DFT results

| compound | space group | case | theory | remark | result |
|---|---|---|---|---|---|
| Ge2Si | Imm2, no. 44 | at 4 GPa | DFT-LDA | - | softest optical mode frequency at q = 0 (negative if unstable) 85.73 cm-1 |
| Ag2InSn | P3m1, no. 156 | -1% equibiaxial strain in (0001) | GGA-PBEsol | doubtful | mean density of states in a window of roughly ±0.2 eV centred on EF 0.313 states/eV per atom |